RPBE//r²SCAN+rVV10 run on (101) surface of α-cristobalite SiO₂ with a single-silanol density of 4.9 nm⁻², etch step (*NH)SiF2(CH3) + HF(g) + NH3(g) → *NH2 + NH3(g) + SiF3(CH3)(g) (HF breaking the last Si-N back bond, with NH3 as the proton's relay), 1.63 nm² cell (remark: not checked against measurements; a better way to the gas may need less) finished: energy required to desorb both gaseous products = -0.20 eV